r²SCAN gives a fluorine–zinc defect pair (F_i–Zn_Si) in elemental silicon-I (net spin 1 μB at charge 0 and 0 μB at charge -1) (remark: this method missed its lab check) a transition level above valence band (0/-1) of 0.25 eV and a transition level below conduction band (0/-1) of 0.52 eV.
HSEsol predicts that Li on Ga's site next to interstitial Li in wurtzite GaN (P63mc) (in its lowest form at each charge) (remark: not checked against measurements) has a transition level above valence band (0/-1) of 0.53 eV, a pressure coefficient of the transition level's height above the valence band (0/-1) of -11 meV/GPa and a pressure coefficient of the transition level's depth below the conduction band (0/-1) of 48 meV/GPa.